We ran r2SCAN on Pd9Te4 [P21/c] and found that its width of the energy window where the principal components of Re ε differ in sign is 0.00 eV, its C* value in CIELAB colour space is 7, its L* is 78, its CIE a* is 2, its b* (yellowness/blueness) is 7 and its minimum plasma energy over polarizations is 1.40 eV.